DFT results

## RuPd2NiGe2 in P-4m2, tetragonal
r2SCAN results
remark: doubtful: it includes the strain energy of another functional's geometry
ΔH_f: -0.29 eV/atom

## Ni7Au in Fm-3m, cubic, Zn atom occupying an Au lattice site (ZnAu), sublattice concentration 1/4
PBEsol results
remark: doubtful
spin polarization ratio near the Fermi energy: -57.18 %
net μ_spin per cell: 14.54 Bohr magnetons

## RuIr in P4/mmm, tetragonal, (110)-oriented surface, film thickness 9.6 Å
MACE-MPA-0 (machine-learned potential) results
surface energy per unit area: 2.88 J m⁻²

## antiperovskite La3InC, neutral missing C atom (VC), relative to the pure elements, supercell of 40 atoms
PBE results
remark: doubtful: it includes the strain energy of another functional's geometry
formation energy: 0.07 eV

## BaTaS3 in P6_3/mmc, hexagonal
SevenNet-l3i5 (machine-learned potential) results
ΔH_f: -1.50 eV/atom

## α-elemental iron, (110)-oriented surface, film thickness 5.9 Å
r2SCAN results
electronic density of states near the Fermi level (within about 0.2 eV): 0.906 states/eV per atom
spin polarization ratio near the Fermi energy: -71.38 %
largest on-site spin moment: 2.828 Bohr magnetons

## rock salt titanium(III) nitride in Fm-3m, cubic, (001)-oriented surface, film thickness 6.3 Å
PBE results
remark: doubtful: it includes the strain energy of another functional's geometry
surface energy per unit area: 1.18 J m⁻²

## Pd4Se in P-421c
PBEsol results
ΔH_f: -0.17 eV/atom

## K4ZnP2 in R-3m, rhombohedral, neutral missing Zn atom (VZn), supercell of 28 atoms
PBE results
avg. 1NN radial relaxation around the defect (+ outward, − inward): -0.101 Å
maximum atomic displacement in the host lattice: 0.147 Å

## D019 Ti3Sn in P6_3/mmc, hexagonal, (0001)-oriented surface, film thickness 7.0 Å
SevenNet-l3i5 (machine-learned potential) results
surface energy per unit area: 1.14 J m⁻²

## ordered Ge0.75Si0.25 in R3m, rhombohedral
PBE results
calculated max. energy gap near E_F: 0.421 eV
calculated HOMO-LUMO energy gap ΔE_HL: 0.421 eV

## ZrTa2C3 in P-3m1, trigonal
r2SCAN results
electronic density of states near the Fermi level (within about 0.4 eV): 0.284 states/eV per atom